| Compound | System | Functional | Remark | Oxygen-17 quadrupolar coupling C_Q [MHz] |
|---|---|---|---|---|
| a-InGaZnO₄ cooled at a rate of 3 × 10¹² K/s | O atom (bonded to 1 In, 2 Ga and 1 Zn at 1.84 to 2.39 Å), pristine structure from quench run 1 | r²SCAN with semicore states | such values missed their lab check; a learned potential made the glass | 3.21 |